Computed values

Sc4RuPd2Sn [R-3m] / DFT (r2SCAN) / states at the Fermi level per eV per atom of its element (Sc 3d) 0.29 / states at the Fermi level per eV per atom of its element (Ru 4d) 0.22 / states at the Fermi level per eV per atom of its element (Pd 4d) 0.16 / states at the Fermi level per eV per atom of its element (Sn 5s) 0.011 / states at the Fermi level per eV per atom of its element (Sn 5p) 0.17